Calculated properties

Within PBEsol, a 180° domain wall on the (010) plane of Pca2_1 Hf0.5Zr0.5O2 (with the tetragonal pattern kept and the polar layers shifted by half a cell, cations ordered in planes that alternate along c, at -3% biaxial strain across the polar axis) (remark: not checked against measurements) is found to have a γ_DW of 369.5 mJ/m², an areal energy barrier for the whole domain wall to move by one step, oxygen not leaving its cation tetrahedron of 54.0 mJ/m² and a ΔP across the wall (O staying in its cation tetrahedron) of 127.9 μC/cm2. Within HSE06 on r²SCAN+rVV10 geometries, the 180° domain wall on (100) in polar orthorhombic (Pca21) ZrO2 (with the tetragonal pattern kept and the polar layers in register, at -3% biaxial strain across the polar axis) (remark: not checked against measurements) is found to have a γ_DW of 228.6 mJ/m² and an areal energy barrier for the whole domain wall to move by one step, oxygen not leaving its cation tetrahedron of 43.9 mJ/m². Within r²SCAN+rVV10, the (10-10)-oriented 180° domain wall in GaN with the wurtzite structure (the zigzag inversion boundary IDB*, at +2% biaxial strain across the polar axis) (remark: not checked against measurements) is found to have a γ_DW of 303.7 mJ/m², a domain-wall motion barrier per unit wall area of 476.7 mJ/m², an E_c for barrierless motion of the whole domain wall (0 K) of 25 MV/cm and a change in polarization across the domain wall of 253.5 μC/cm2. the 180° domain wall on (010) in polar orthorhombic (Pca21) HfO2 (with the tetragonal pattern reversed and the polar layers in register, which is locally Pbca, strained across the polar axis by 0% along a and -1.5% along b) was studied in PBEsol (remark: not checked against measurements), where its γ_DW equals -48.6 mJ/m², its coherent wall-motion barrier per step with O passing through the cation plane equals 210.7 mJ/m² and its wall polarization change ΔP, with oxygen crossing the cation layer equals 134.6 μC/cm2.